Computed values

## Al2Ga2AsSb3 in Pm, neutral Sb_{As} center (next to 1 Al and 3 Ga), pure-element reservoirs, 32-atom supercell
r2SCAN+SOC results
remark: doubtful: it includes the strain energy of another functional's geometry
E_form: 0.39 eV

## CsBiO2 in C2/c, neutral O vacancy, 32-atom cell, from the pure elements
DFT (LDA) results
remark: doubtful: it includes the strain energy of another functional's geometry
E_form: 3.09 eV

## AlWTi2 in P4/mmm, neutral Vac_{Al} center, pure-element reservoirs, 32-atom supercell
PET-OMat-S (machine-learned potential) results
E_form: 2.62 eV

## In8PAs6Sb in Cm, neutral In_{As} center (site 3 of 6), pure-element reservoirs, 32-atom supercell
DFT (r2SCAN) results
remark: doubtful
E_form: 2.01 eV

## Sn3Ga3Nb10 in P1, neutral Vac_{Nb} center (next to 1 Ga, 2 Nb and 3 Sn), pure-element reservoirs, 32-atom supercell
hybrid DFT (HSE06) results
remark: doubtful: it includes the strain energy of another functional's geometry
E_form: 2.07 eV

## Ga7Ca2Ge in P-4m2, neutral Vac_{Ga} center (site 2 of 5), pure-element reservoirs, 30-atom supercell
DFT (r2SCAN) results
remark: doubtful
E_form: 0.51 eV

## Cd5PbS2Se4 in Cm, neutral Pb_{i} center, pure-element reservoirs, 36-atom supercell
DFT (LDA) results
remark: doubtful: it includes the strain energy of another functional's geometry
E_form: 1.32 eV

## In2ZnPdPt2Hf3 in Cm, neutral Pd_{Hf} center (6-fold site), pure-element reservoirs, 27-atom supercell
DFT (r2SCAN) results
remark: doubtful: a label or description may not fit the structure that was computed
E_form: 1.64 eV

## Ga7Pt2Sc in I4/mmm, neutral Vac_{Ga} center (4-fold site), pure-element reservoirs, 30-atom supercell
DFT (PBEsol) results
E_form: 1.33 eV

## MoWS2SeTe in P3m1, neutral Vac_{Te} center (site 2 of 2), pure-element reservoirs, 36-atom supercell
PET-OMAD-S (machine-learned potential) results
remark: doubtful: it includes the strain energy of another functional's geometry
E_form: 1.83 eV

## Pb4S3Se in R-3m, neutral Vac_{S} center (site 2 of 2), pure-element reservoirs, 32-atom supercell
rVV10 results
remark: doubtful: it includes the strain energy of another functional's geometry
E_form: 2.39 eV

## RuWTa2 in Fm-3m, neutral Vac_{W} center, pure-element reservoirs, 32-atom supercell
hybrid DFT (HSE06) results
remark: doubtful: it includes the strain energy of another functional's geometry
E_form: 2.07 eV

## Sc2Rh5P2 in P4/mmm, neutral B interstitial, 36-atom cell, from the pure elements
optB88-vdW results
remark: doubtful: it includes the strain energy of another functional's geometry
E_form: 0.97 eV

## CsGeBrI2 in P1, neutral Vac_{Ge} center, pure-element reservoirs, 30-atom supercell
hybrid DFT (HSE06) results
remark: doubtful: it includes the strain energy of another functional's geometry
E_form: 1.20 eV

## Al5InAs6 in R3, neutral Vac_{As} center (site 4 of 4), pure-element reservoirs, 24-atom supercell
DFT (PBEsol) results
remark: doubtful
E_form: 3.31 eV

## CoRuVSi3 in R3m, neutral native vanadium interstitial, pure-element reservoirs, 24-atom supercell
r2SCAN+SOC results
remark: doubtful: it includes the strain energy of another functional's geometry
E_form: -1.68 eV

## Rh5W3 in Amm2, neutral Vac_{Rh} center (site 2 of 3), 32-atom supercell, W-rich conditions
DFT (PBEsol) results
E_form: 2.76 eV

## Pd2MoGe3 in Pmc2_1, neutral Mo_{Ge} center (next to 2 Ge, 1 Mo and 5 Pd), pure-element reservoirs, 24-atom supercell
DFT (PBEsol) results
E_form: 2.87 eV

## SnAgSb in F-43m, neutral H_{i} center, pure-element reservoirs, 24-atom supercell
r2SCAN+D3(BJ) results
remark: doubtful: it includes the strain energy of another functional's geometry
E_form: 1.03 eV

## Ti2ZrHfN4 in P4/mmm, neutral Vac_{Hf} center, pure-element reservoirs, 32-atom supercell
hybrid DFT (HSE06) results
remark: doubtful: it includes the strain energy of another functional's geometry
E_form: 3.15 eV

## YSc2Zn in P4/mmm, neutral Zn vacancy, 32-atom cell, from the pure elements
DFT (PBEsol) results
E_form: 1.61 eV

## Ta2NbNi3Al6 in Cm, neutral Al vacancy (site 1 of 6), 36-atom cell, from the pure elements
PET-MAD-S 1.6 (machine-learned potential) results
E_form: 2.19 eV

## NiCdCs2F6 in Fm-3m, neutral Vac_{F} center, pure-element reservoirs, 30-atom supercell
DFT (r2SCAN) results
remark: not the ground state
E_form: 5.32 eV

## LaCa6Te8 in I4/mmm, neutral Vac_{Ca} center, pure-element reservoirs, 30-atom supercell
PET-OMat-S (machine-learned potential) results
E_form: 5.41 eV

## InPtBa2O6 in Fm-3m, neutral B_{i} center, pure-element reservoirs, 30-atom supercell
DFT (PBEsol) results
E_form: -0.91 eV

## Cu3Pt in Pm-3m, neutral O_{i} center, 32-atom supercell, Cu-rich conditions
optB88-vdW results
remark: doubtful: it includes the strain energy of another functional's geometry
E_form: 0.09 eV

## TaHf3S4Se4 in Cm, neutral Se_{S} center (site 2 of 4), pure-element reservoirs, 24-atom supercell
PET-OMat-S (machine-learned potential) results
remark: doubtful: it includes the strain energy of another functional's geometry
E_form: 0.47 eV

## Rh4MnTi3 in P4/mmm, neutral Vac_{Ti} center (next to 8 Rh and 6 Ti), pure-element reservoirs, 32-atom supercell
DFT (r2SCAN) results
remark: not the ground state; doubtful: it includes the strain energy of another functional's geometry
E_form: 1.30 eV

## TlRuOCl4, neutral Vac_{Ru} center in a sheet, pure-element reservoirs, 28-atom supercell
SevenNet-l3i5 (machine-learned potential) results
E_form: 5.10 eV

## HgCdGeSe4 in I-4, neutral Cd_{Hg} center, pure-element reservoirs, 35-atom supercell
vdW-DF3-opt2 results
remark: doubtful: it includes the strain energy of another functional's geometry
E_form: -0.79 eV

## TaWMo4P6 in P1, neutral Mo vacancy (site 4 of 4), 36-atom cell, from the pure elements
MACE-MPA-0 (machine-learned potential) results
E_form: 2.00 eV

## Ni3Pb2S2 in R-3m, neutral S vacancy, 28-atom cell, from the pure elements
mBEEF results
remark: doubtful: it includes the strain energy of another functional's geometry
E_form: 2.58 eV